DFT results

compound  system  theory  remark  result
amorphous Si40O40N18C10H14 cell representing SiOCN with 11 at.% H  reaction Si-N + HF → Si-F + H-N of one molecule with one Si-N bond, Si–N scission at a site chosen as representative, 1.77 Å bond, target Si bound to 1 O, 2 N and 1 C, leaving-group N shared by 3 Si with its other bonds at 107° and 122° to the cleaved one  r²SCAN+rVV10  the glass is a bond-switching model; the molecule splits at another bond first; the attacked bond doesn't fully break  theoretical supercell band gap at Γ in the product state 4.67 eV
amorphous SiCN:H dielectric whose H atomic fraction is 39% (represented by Si36N22C28H54)  reaction Si-CH3 + H2S → Si-SH + CH4 of one molecule with one Si-CH3 bond, attack on Si bonded to 1 N and 3 C, cleaving one 1.88 Å bond to C that carries 3 H and 1 Si, at 106°, 112° and 116° to that bond, site chosen for low TS energy  PBE0-D3(BJ) on r²SCAN+rVV10 geometries  the glass is a bond-switching model  theoretical E_LUMO − E_HOMO at Γ for the starting cell without the molecule 5.46 eV; theoretical Eg (supercell, Γ, pre-reaction complex) 5.43 eV; theoretical Eg (Γ point, TS) 4.41 eV; theoretical supercell band gap at Γ in the product state 5.46 eV